First-principles data

1. amorphous InGaZnO4, O atom (of a hydroxyl; neighbours Ga at 1.98 Å (which has 5 O), In at 2.21 Å (5 O), In at 2.54 Å (6 O); H at 0.975 Å; 0.98 Å from the defect) at interstitial H (charge +1; as a hydroxyl; nearest metals Ga at 2.5 Å, In at 2.7 Å, In at 2.8 Å, Ga at 3.1 Å and In at 3.1 Å), 1 eV broadening, energy scale calibrated to ZnO's measured peak: LAK with a full core hole on r2SCAN geometries (remark: such values missed their lab check; a learned potential made the glass) O K-edge absorption onset at a cross section of 0.25 Mb 534.06 eV, O K-edge XAS centroid (528–548 eV) 538.94 eV, O K-edge XANES peak energy (peak 1 of 2) 536.1 eV, O K-edge absorption peak energy (2nd of 2 peaks) 543.7 eV